{"formula": "SrCaAu4In2", "sg": "R-3m, no. 166", "xc": "r²SCAN", "volume [Å³ per atom]": 23.8}